Simulation summary

orthorhombic PdSiSO2 [Pmma, #51], at 4 GPa by r2SCAN+rVV10 → calculated band gap 0.00 eV
GaAl2As3 [P3m1], on the lattice of InAl2As3 by HSE06 → calculated band gap 1.50 eV
orthorhombic NaIO3 [Pmn21, #31] by GW (G0W0@r2SCAN) (remark: doubtful: the step to a band edge, which was taken from another method's bands, may not hold here) → calculated band gap 3.89 eV
orthorhombic AuNCO [Cmcm, #63] by vdW-DF3-opt2 → calculated band gap 1.16 eV